First-principles data

[r2SCAN] orthorhombic Ba₇Al₄Ge₉ (barium aluminum germanide) [Fmm2], (111) face, top layer Al, then Ba and, on the other side, top layer 2 Ba, then Ge: average surface energy of the two slab faces = 0.63 J/m², mean surface stress (fxx + fyy)/2 (tension positive) = 0.4 N/m
[r2SCAN] tetragonal TaW₇ intermetallic [P4/mmm], (100) face, top layer TaW₃, then 4 W and, on the other side, top layer 4 W, then TaW₃: average surface energy of the two slab faces = 3.47 J/m², mean surface stress (fxx + fyy)/2 (tension positive) = 4.6 N/m
[r2SCAN] AgAuZn2 [Fm-3m], (111) surface, ending in Ag over Zn and, on the other side, ending in Zn over Au: average surface energy of the two slab faces = 1.07 J/m², mean surface stress (fxx + fyy)/2 (tension positive) = 1.4 N/m
[r2SCAN] ZrMoN2 [Pnma], (001) surface, ending in Mo over 2 N and, on the other side, ending in Zr over N: average surface energy of the two slab faces = 2.42 J/m², mean surface stress (fxx + fyy)/2 (tension positive) = -0.7 N/m
[r2SCAN+U] (001)-oriented trirutile CoSb₂O₆ surface, top layer SbO₂, then SbO₂ and, on the other side, top layer CoO₂, then SbO₂: average surface energy of the two slab faces = 2.01 J/m², energy of the lowest unoccupied surface state below the CBM = 0.79 eV, mean surface stress (fxx + fyy)/2 (tension positive) = 1.9 N/m
[r2SCAN] orthorhombic Y₂PdCuAl₄ intermetallic [Amm2], (102) face, top layer half a layer of Y, then Y, Al and CuAl and, on the other side, top layer half a layer of Y, then Al and PdAl: average surface energy of the two slab faces = 1.56 J/m², mean surface stress (fxx + fyy)/2 (tension positive) = 1.7 N/m
[r2SCAN] orthorhombic Ti₃Ta₃Si₄ (titanium tantalum silicide) [Amm2], (001) face, top layer Ti₂Si₂, then Si and, on the other side, top layer Si, then Ti: average surface energy of the two slab faces = 2.66 J/m², mean surface stress (fxx + fyy)/2 (tension positive) = 2.1 N/m
[r2SCAN] LaPdGe2 [Cmcm], (010) surface, ending in Pd over 2 Ge and, on the other side, ending in La over Ge: average surface energy of the two slab faces = 1.43 J/m², mean surface stress (fxx + fyy)/2 (tension positive) = 1.5 N/m
[r2SCAN] Ca3GaO [Pm-3m], (210) surface, ending in Ca2O over CaGa and, on the other side, ending in CaGa over Ca2O: average surface energy of the two slab faces = 0.95 J/m², mean surface stress (fxx + fyy)/2 (tension positive) = 0.2 N/m
[r2SCAN] (100)-oriented CsCl-type HoRh surface, top layer Ho, then Rh and, on the other side, top layer Rh, then Ho: average surface energy of the two slab faces = 2.07 J/m², mean surface stress (fxx + fyy)/2 (tension positive) = -0.9 N/m
[r2SCAN] tetragonal Nb₂RuB₂ (niobium ruthenium boride) [P4/mnc], (001) face, top layer 4 Nb, then Ru and, on the other side, top layer Ru, then 4 B: average surface energy of the two slab faces = 3.61 J/m², mean surface stress (fxx + fyy)/2 (tension positive) = 2.1 N/m
[r2SCAN] trigonal TaNiP₈ (tantalum nickel phosphide) [P3̄1c], (101̄1) face, top layer 2 P, then P and, on the other side, top layer 3 P, then P: average surface energy of the two slab faces = 1.24 J/m², mean surface stress (fxx + fyy)/2 (tension positive) = 1.3 N/m
[r2SCAN] tetragonal Fe₃Co₄Ga intermetallic [P4/mmm], (101) face, top layer half a layer of Co, then FeGa, 2 Co and 2 Fe and, on the other side, top layer half a layer of Co, then 2 Fe, 2 Co and FeGa: average surface energy of the two slab faces = 2.78 J/m², mean surface stress (fxx + fyy)/2 (tension positive) = 1.9 N/m
[r2SCAN] hexagonal LaNi₄B (lanthanum nickel boride) [P6/mmm], (101̄0) face, top layer La₂Ni₂, then NiB and, on the other side, top layer NiB, then 4 Ni: average surface energy of the two slab faces = 1.86 J/m², mean surface stress (fxx + fyy)/2 (tension positive) = 2.1 N/m
[r2SCAN] (101̄1)-oriented rhombohedral Y₈SiAs₄S₃ surface [R3̄m], top layer half a layer of As₂S₂, then 4 Y: average surface energy of the two slab faces = 1.61 J/m², mean surface stress (fxx + fyy)/2 (tension positive) = -0.5 N/m
[r2SCAN] Ti2CN [R-3m], (10-11) surface, ending in half a plane of Ti over N and, on the other side, ending in half a plane of Ti over C: average surface energy of the two slab faces = 2.96 J/m², mean surface stress (fxx + fyy)/2 (tension positive) = 0.1 N/m